Simulation summary

We ran ωB97M-V/SMD//B3LYP-D4 on the first transition state in the aqueous cleavage of the Ge-N bond of GeF3-NHGe(OH)3 (a cluster model of the oxidised surface of a nitride of Ge) by HF with H3O⁺ (3 further explicit waters, etchant at 1 mol/L, its parts already together, associative path; at this point: Ge-O forms) and found that its WBI of the Ge–N bond to the leaving group is 0.91, its IAO charge on the central Ge atom is 1.93 e and its IAO partial charge of the leaving nitrogen atom is -1.08 e.
We ran ωB97M-V/SMD//B3LYP-D4 on the fourth transition state in the aqueous cleavage of the Ge-N bond of GeF3-NH2 (a cluster model of the oxidised surface of a nitride of Ge) by water (3 further explicit waters, in pure water, associative path; at this point: Ge-O forms) and found that its WBI of the Ge–N bond to the leaving group is 0.52, its IAO charge on the central Ge atom is 1.86 e, its IAO partial charge of the leaving nitrogen atom is -0.75 e and its WBI of the forming Ge–O bond is 0.05.